formula & case & functional & remark & result & experiment \\
\hline
4H-silicon carbide & 4H in Ramsdell notation & GGA-PBEsol & - & lattice constant a 3.079 Å; c 10.080 Å & a = 3.08 Å (4H, may contain about 1 at% Al, X-ray diffraction) \\
Al_Hf defect at the head-to-tail 90° (011) domain wall in Pca21 HfO$_{2}$ & b↔c twin, twin operation (a,c,b), charge state -1, defect at (0.5, 0.5, 0) in the nonpolar parent cell, wall area 74 Å² per defect, O atoms remain in their cation tetrahedra during wall motion & r²SCAN on r²SCAN+rVV10 geometries & not checked against measurements; the periodic cell distorts the wall's potential step; the wall slides freely from some places; only estimated from the clean wall's barrier; uncorrected for its images' field, which can attract the wall & overall DW propagation barrier across the defect site (easier direction) 0.299 eV; overall activation energy for the domain wall to cross the defect, harder direction 0.340 eV & - \\
gaseous Si(CH2SiMe3)(OMe)3 & name: trimethoxy(trimethylsilylmethyl)silane & ωB97M-V without VV10//ωB97X-D3(BJ) & not checked against measurements & static electronic polarizability (α$_{xx}$ + α$_{yy}$ + α$_{zz}$)/3 21.7 Å3 & - \\
substitutional F on the O site in amorphous Ga-Zn-O (Ga:Zn = 1:5) & O site originally coordinated by four Zn atoms at 1.82, 2.05, 2.12 and 2.18 Å & HSE06 (relaxed in HSE06) & a learned potential made the glass; not checked against measurements; one site in one model & V_O filling energy per ½F$_{2}$ (charge 0 vacant, +1 occupied, ε$_{F}$ at the CBM, negative if energy is released) -3.79 eV; V_O filling energy per ½F$_{2}$ (charge +2 vacant, +1 occupied, ε$_{F}$ at the CBM, negative if energy is released) -4.33 eV & - \\
calcium and tungsten co-doped tetragonal-phase ZrO$_{2}$ (P42/nmc), at 6.25% and 6.25% of cation sites, respectively & fully relaxed Zr$_{28}$Ca$_{2}$W$_{2}$O$_{64}$ supercell, one special quasi-random structure & r²SCAN & not checked against measurements; the tetragonal cell is distorted, and is tetragonal only on average & mean electronic dielectric constant 5.02 & - \\
glassy InGaZnO$_{4}$ & O atom (neighbours Ga at 1.84 Å (which has 4 O), In at 2.06 Å (4 O), In at 2.22 Å (6 O); 2.46 Å from the defect) at an O vacancy (charge +2; the missing O was bonded to 2 In and 1 Ga; nearest metals Ga at 2.1 Å, In at 2.5 Å, In at 2.5 Å, Ga at 2.6 Å and Ga at 3.3 Å) & LAK on r²SCAN geometries & such values missed their lab check; a learned potential made the glass & NQCC C_Q for ¹⁷O 5.01 MHz; η$_{Q}$ 0.15 & - \\
the reaction IrCl(CO)3* + Zn(C2H5)* → Zn(C2H5)Cl* + Ir(CO)3* on Ir(111) & - & optB88-vdW//rev-vdW-DF2 & this method puts whole depositions too far uphill; a bond is so stretched that an adsorbate may be little more than its pieces & ΔE$_{r}$ (each adsorbed species calculated separately) -0.01 eV & - \\
gas-phase reaction ZnMe(NC4H8) → ZnMe + NC4H8 & NC4H8: pyrrolidino & PBE0-D3(BJ) & - & Zn-N bond length to the leaving ligand in the reactant 1.803 Å; summed Wiberg-Mayer bond order to the departing ligand 0.47; compliance-based force constant of the bond that breaks 334 N/m; QTAIM charge of the leaving ligand in the reactant -0.56 e; vertical electronic dissociation energy (unrelaxed fragments) 299 kJ/mol & - \\
amidinate ligand loss (Al(Me-amd)I* → AlI* + Me-amd*) on the Al/Co termination of CoAl(110) & Me-amd: N,N'-dimethylacetamidinate & rev-vdW-DF2 & the barrier may be far too high, as the path may not begin at the reactant's lowest pose & Al–N distance in the transition state, breaking bond 2.70 Å; magnitude of the imaginary vibrational wavenumber at the saddle point, slab kept rigid 53 cm^-1; q$_{ads}$(TS), net Bader charge 0.01 e; zero-point energy correction to the forward activation energy 0.01 eV & - \\
Al(CH$_{3}$)(ads) → Al(ads) + CH$_{3}$(ads) on Cu(111) & - & RPBE//rev-vdW-DF2 & this method puts whole depositions too far uphill & ΔE$_{r}$ (each adsorbed species calculated separately) 1.59 eV & - \\
the reaction SiCl2CH3* → CH3* + SiCl2* on Si-terminated TaSi2(10-12) & - & rev-vdW-DF2 & not checked against measurements & ΔE$_{r}$ (each adsorbed species calculated separately) 0.09 eV & - \\
amorphous In-Ga-Zn-O (In:Ga:Zn = 5:1:6) & Zn atom (bonded to 5 O; 3.81 Å from the defect) at interstitial H (charge +1; as a hydroxyl; nearest metals Zn at 2.5 Å, In at 2.6 Å, In at 2.7 Å, In at 3.1 Å and Ga at 3.2 Å) & r²SCAN & not checked against measurements; a learned potential made the glass; without the cell's charged background, about 0.2 eV higher per unit of positive charge; with the core hole its sign may differ & Zn 1s binding energy shift in the initial-state approximation, relative to the Zn mean in the pristine film -0.02 eV; initial-state zinc 1s core-electron binding energy minus that of the same atom without the defect -0.01 eV & - \\